Calculated properties

amorphous GeSe2 network, one triplet O2 molecule, at the minimum-energy site of one simulation cell, centre 3.39 Å from the closest atom of the guest-free glass, closest contact O···Se = 3.38 Å
functional: PBE0-D3(BJ) on r²SCAN+rVV10 geometries
remark: not checked against measurements; a learned potential made the glass; the search can miss sites where the gas takes an electron or reacts
incorporation energy relative to the isolated gas species (negative if bound): -0.18 eV

breaking of the Si-Ge bond in a cluster model of SiGe, SiH2(GeH3)-GeH3, on reaction with OH⁻ in the aqueous phase, 4 extra explicit H2O, [etchant] = 1 M, associative pathway
functional: r²SCAN-D4/SMD//B3LYP-D4
remark: this method missed its lab check; no saddle was found, so a constrained structure stands in for it
G(TS2) − G(separated reactants) for the Si–Ge bond-breaking step at 25 °C: 45.1 kJ mol⁻¹

Pt/Rh(100), single adatom at a close-packed step
functional: DFT (PBEsol)
remark: the same calculation in r2SCAN+rVV10 missed its lab check on metal adatoms
E_ad at the lower side of the step edge (isolated-atom reference, negative = stable): -6.429 eV

a-SiO2, 1.4 free OH per square nanometre, reaction Si* + NbF5(g) → [1 Nb in Si's place, with 1 F adsorbed]* + SiF4(g) at a top Si atom (originally bonded to 4 O), lateral cell area of 1.45 nm²
functional: r²SCAN+rVV10
remark: not checked against measurements; a state may be metastable; another Si also takes a fifth neighbour, which the equation doesn't show; one patch of a glass that a learned potential made; the site is in a strained three-membered ring; the surface is metastable, as it has a lower form
reaction energy ΔE of the surface conversion: -1.21 eV

GaAs, Ga antisite on the As site paired with the As vacancy (Ga(As)–V(As)), M_tot = 1 μ_B at q = 0, M_tot = 0 μ_B at q = -1, metastable state at q = -1
functional: r2SCAN meta-GGA
remark: from an extrapolated curve; such barriers missed their lab check, and real ones can be far lower
classical barrier to hole trapping by the defect in charge state -1, from configuration-coordinate curves: 0.11 eV

reactant complex of the gas-phase abstraction ScCp2Cl + GeH3 → ScCp2 + GeH3Cl, doublet spin state
functional: r²SCAN-D4//ωB97X-D3(BJ)
remark: not checked against measurements
H_rel (298 K, separated reactants as zero): -38.1 kJ mol⁻¹

isolated Bi adatom on single-layer MoTe2
functional: r²SCAN+rVV10
remark: this method missed its lab check on metal adatoms
atomic adsorption energy with respect to the isolated atom (negative means binding): -0.373 eV

cubic SrTiO3 in Pm-3m, interstitial Ar
functional: r2SCAN meta-GGA
remark: the guest may have taken a host atom's site
r_min(Ar–Ti), charge state q = 0: 2.40 angstrom

In-Zn-O in the amorphous phase (In:Zn at. ratio 5:1), O atom (bonded to 4 In; 2.99 Å from the defect) at an O vacancy with one H 2.3 Å away (charge -1; as H on metal; the missing O was bonded to 1 In and 2 Zn; the metals nearest to the vacant site are Zn at 1.5 Å, Zn at 1.6 Å, In at 1.8 Å, In at 3.0 Å and In at 3.7 Å)
functional: LAK on r²SCAN geometries
remark: such values missed their lab check; a learned potential made the glass; it may ionize in a larger cell; metals trap two of the electrons, and in HSE06 such forms are almost never as stable as charge +1
C_Q (e²qQ/h) of ¹⁷O: -1.06 MHz

In-Zn-O in the amorphous phase (In:Zn at. ratio 1:1), O atom (bonded to 2 In and 2 Zn; 2.94 Å from the defect) at an O vacancy holding one H (charge +1; as H on metal; the missing O was bonded to 3 In; nearest metals In at 1.9 Å, In at 2.3 Å, In at 2.6 Å, Zn at 3.3 Å and Zn at 3.3 Å)
functional: LAK on r²SCAN geometries
remark: such values missed their lab check; a learned potential made the glass; includes a lasting rearrangement of the glass
C_Q (e²qQ/h) of ¹⁷O: 1.86 MHz

rutile SnO2 in P42/mnm, C on O's site, net spin 0 μB at charge +4 and 1 μB at charge +3, in a metastable form at charge +3
functional: HSE06 hybrid DFT
remark: it has rearranged away from the named sites; one charge is never the lowest (negative U); the same atoms are lower as another defect; an unsure charge correction; such barriers missed their lab check, and real ones can be far lower
classical barrier to hole trapping by the defect in charge state +3, from configuration-coordinate curves: 0.45 eV

Al2Sc in Fd-3m, free-standing 0.46 nm diameter [110] nanowire, 5 atoms per repeat, as Al3Sc2
functional: r2SCAN meta-GGA
remark: magnetic here, unlike the bulk, perhaps spuriously; a lower magnetic state may have been missed
calculated energy gap: 0.33 eV
experiment: undoped Al2Sc (C15 (Cu2Mg type), Fd-3m): band gap 0 eV (a metal, no gap)

bare RuAl(110), ordered monolayer of the thiol C6H6S (R-SH → RS* + ½ H2, R = phenyl), 3.99 molecules per nm², 2 per cell
functional: rev-vdW-DF2
remark: not checked against measurements; r2SCAN+rVV10's magnetism here may be an artefact
surface work function prior to functionalisation: 4.94 eV

SiCl4 adsorbed on Si-terminated CoSi2(111) precovered with 3.4 acac per nm², 1.49 nm² cell, acac: acetylacetonate
functional: RPBE//rev-vdW-DF2
remark: the same calculation in rev-vdW-DF2 missed its lab check on clean surfaces; the surface itself rearranges; the layer rearranges into a lower form than its reference; the layer has a lower arrangement that the search missed; the clean surface's cell may differ in width
change in adsorbate binding energy from the clean surface (positive = weakened, negative = strengthened): -0.04 eV

tetragonal perovskite TiPbO3, interstitial Mo (Mo(i))
functional: r2SCAN meta-GGA
Bader charge of the Mo atom in charge state +1: 1.27 e
Bader charge of the Mo atom in charge state 0: 1.09 e

amorphous gallium zinc oxide (1:1 Ga:Zn) with one O replaced by F, site mean
functional: DD-PBE0
remark: a learned potential made the glass; not checked against measurements
O vacancy filling energy relative to ½F2 (q = 0 empty, q = +1 filled, E_F at the CBM, negative if exothermic): -3.45 eV
O vacancy filling energy relative to ½F2 (q = +2 empty, q = +1 filled, E_F at the CBM, negative if exothermic): -5.73 eV